Calculated properties

The reaction HfCl4 → HfCl3* + Cl* at a full inhibitor layer of pinacolborane (bound by HBpin + H* → BC6H12O2* + H2; 3.3 per nm²) on amorphous HfO2 film surface with an areal OH density of 6.7/nm² (1.19 nm² surface unit cell) was studied in HSE06-D3(BJ)//r²SCAN+rVV10 (remark: not checked against measurements; one patch of a glass that a learned potential made; the top may be a constrained point on the way into the layer), where its ETS − E(separated reactants) equals 2.85 eV and its ΔETS, inhibited minus uninhibited surface, each at its best site equals 5.22 eV.
The reaction Hf(OiPr)4 → Hf(OiPr)3* + OiPr* (Hf(OiPr)4 = tetraisopropoxohafnium) at a full inhibitor layer of aniline (bound by aniline → C6H6N* + ½ H2; 2.7 per nm²) on W (110), bare (1.48 nm² surface unit cell) was studied in optB88-vdW//r²SCAN+rVV10 (remark: not checked against measurements), where its ETS − E(separated reactants) equals 0.07 eV, its energy barrier with respect to the adsorbed state equals 1.69 eV, its ΔETS, inhibited minus uninhibited surface, each at its best site equals 3.12 eV and its adsorbed-product state energy with respect to the isolated reactants equals -0.70 eV.
The reaction CoCp2 → C10H9Co* + H* (by C-H scission; CoCp2 = bis(cyclopentadienyl)cobalt) on Mo (110), bare (1.12 nm² surface unit cell) was studied in r²SCAN+rVV10 (remark: this method missed its lab check on barriers; crowded by its periodic images), where its ETS − E(separated reactants) equals -3.93 eV.
Within rev-vdW-DF2//r²SCAN+rVV10, the reaction MoCl5 → MoCl4* + Cl* at a full inhibitor layer of 3-hexyne (bound by hexyne + H* → C6H11*; 2.8 per nm²) on wurtzite CoO(0001) with 5.7 bridging OH per nm² (a model of cobalt's native oxide) (1.40 nm² cell) (remark: not checked against measurements; from a constrained structure, not a true saddle; its electronic state is in doubt; this method nearly closes the oxide's gap) is found to have an ETS − E(separated reactants) of 0.52 eV and a ΔETS, inhibited minus uninhibited surface, each at its best site of 4.24 eV.